Calculated properties

According to rev-vdW-DF2, SiH$_3$(ads) on Si-terminated t-MoSi$_2$(112) (F precoverage = 9.7 nm⁻²) (cell cross-section 1.24 nm^2) (remark: the surface itself rearranges; may include a further rebuilding of the surface) has a d$_{min}$(Si_ads-Si_surf) of 2.51 Å, a nearest-neighbour Si_ads–Mo_surf distance of 2.62 Å, a nearest-neighbour H_ads–Si_surf distance of 1.79 Å and a maximum Si–H bond distance in the adsorbate of 1.62 Å.
According to rev-vdW-DF2, SiH$_3$SiH$_2$ adsorbed on Ni/Si-terminated NiSi(111) precovered with 1.9 (EtCp) per nm² (cell cross-section 1.54 nm^2) has a d$_{min}$(Si_ads-Si_surf) of 2.37 Å, a maximum Si–H bond distance in the adsorbate of 1.51 Å and a Si–Si bond length in the adsorbate of 2.36 Å.
According to rev-vdW-DF2, SiH3SiHSiH3 adsorbed on Si-terminated TaSi2(10-12) precovered with 11.8 Si per nm² (1.53 nm² cell) has a d$_{min}$(Si_ads-Si_surf) of 2.35 Å, a maximum Si–H bond distance in the adsorbate of 1.50 Å and a length of the longest Si-Si bond within the adsorbed species of 2.36 Å.